Calculated properties

HfZrN2 [P4/mmm], +1.6% biaxial strain in the (001) plane / PET-MAD-S 1.6 (machine-learned potential) / min. optical phonon freq. at Γ (imag. as negative) 144.8 cm-1
monoclinic ordered W0.75Mo0.25Si2 [C2/m], +3% (001) biaxial strain / DFT (PBEsol) / volume 14 A^3/atom
nickeline (NiAs) [P63/mmc], +2% biaxial strain in the (10-10) plane, other dimensions held / PET-OMat-S (machine-learned potential) / E_strain 9.455 meV/atom / average in-plane stress (σxx + σyy)/2 (tensile > 0) 4.957 GPa
SnBiInTe4, free-standing 2D crystal, biaxially strained in plane by +0.75% / DFT (PBE) / computed min. direct gap 0.665 eV